Simulation summary

Compound; System; Functional; Remark; ε∞,aa; ion-clamped dielectric constant along b; Clamped-ion dielectric constant in the c direction
Ruddlesden-Popper Sr4Ti3O10 supercell (2 f.u.) in which Sn replaces 2 of the Ti atoms; lowest-energy arrangement among those sampled, no residual stress, space group P21/c, a ≤ b on the ideal Ruddlesden-Popper lattice; DFT-PBEsol; "the same calculation in PBEsol on the r2SCAN+rVV10 structure missed its lab check; the Ruddlesden-Popper cell can't hold tilts that may lower it; functionals give different space groups"; 5.10; 5.10; 4.94
perovskite SrZrO3 supercell of 8 formula units with 1 Zr replaced by Mg and another 1 by W; lowest-energy config. found, stress = 0, SG P-1, pseudocubic a ≤ b ≤ c; DFT-PBEsol; the same calculation in PBEsol on the r2SCAN+rVV10 structure missed its lab check; 4.68; 4.70; 4.67
rocksalt ZnO with 1 Zn replaced by Be in a supercell of 16 formula units; R3m, cell relaxed at zero pressure, pseudocubic frame with a ≤ b ≤ c; DFT-PBEsol; "the same calculation in PBEsol on the r2SCAN+rVV10 structure missed its lab check; the gap is narrow, which makes responses unsure"; 5.25; 5.25; 5.25
perovskite BaTiO3 with 1 Sc for Ti and 1 Nb for Ti in 8 formula units; lowest arrangement found, stress-free, space group Cm, pseudocubic axes a ≤ b ≤ c; PBEsol on r2SCAN+rVV10 geometries; this method missed its lab check; 5.79; 5.79; 5.54
RP-type layered perovskite Sr4Sn3O10; SG P21/c, stress = 0, ideal RP axes a ≤ b; PBEsol on r2SCAN+rVV10 geometries; "this method missed its lab check; the Ruddlesden-Popper cell can't hold tilts that may lower it"; 4.23; 4.23; 4.21
halite-structure MgO with 2 Ti and 2 vacancies on the Mg sublattice per 16 formula units; lowest-energy config. found, stress = 0, SG C2/m, pseudocubic a ≤ b ≤ c; PBEsol on r2SCAN+rVV10 geometries; this method missed its lab check; 3.76; 3.70; 3.62
perovskite BaZrO3 supercell of 8 formula units with 1 Zr replaced by Mg and another 2 by Ta; lowest-energy config. found, stress = 0, SG P4/m, pseudocubic a ≤ b ≤ c; DFT-PBEsol; the same calculation in PBEsol on the r2SCAN+rVV10 structure missed its lab check; 4.90; 4.89; 4.89
CaTiO3 (perovskite, 8 f.u.) with Gd-for-Ca substitution (×2) and Ca vacancy (×1); lowest-energy ordering sampled, stress-free Pm structure, pseudocubic axes labeled so that a ≤ b ≤ c; DFT (LDA); the same calculation in PBEsol on the r2SCAN+rVV10 structure missed its lab check; 6.22; 6.08; 6.20
BaZrO3 (perovskite, 8 f.u.) with Y-for-Ba substitution (×2) and Ba vacancy (×1); lowest-energy arrangement found, fully relaxed cell, space group Pmm2, pseudocubic a ≤ b ≤ c; DFT-PBEsol; the same calculation in PBEsol on the r2SCAN+rVV10 structure missed its lab check; 4.77; 4.88; 4.86
PbTiO3 perovskite; (111) film, -2% epitaxial strain, P1 phase, pseudocubic setting a ≤ b ≤ c; PBEsol on r2SCAN+rVV10 geometries; "this method missed its lab check; functionals give different space groups; one mode may be slightly unstable"; 7.66; 7.63; 7.39